DFT results

HISS gives O vacancy with added N near the amorphous HfO2/amorphous In3GaZn2O8 interface (z = 0.0 Å into amorphous HfO2, with z = 0 at interface 2) (remark: one site in one model; includes a wider rearrangement of the stack; the same calculation in HSE06 missed its lab check) a +4/+3 trap level above the valence band edge of amorphous In3GaZn2O8 of 1.60 eV and a +3/+2 trap level above the valence band edge of amorphous In3GaZn2O8 of 1.82 eV.
HSE06 gives In vacancy with added H near the amorphous Al2O3/amorphous In3GaZn2O8 interface (z = 2.3 Å into amorphous In3GaZn2O8, with z = 0 at interface 1) (remark: one site in one model; the glass itself may hold the carrier; the passivant doesn't stay bonded at the defect; the defect moves or rebonds away from this site; this method missed its lab check) a +2/+1 trap level above the valence band edge of amorphous In3GaZn2O8 of 0.78 eV.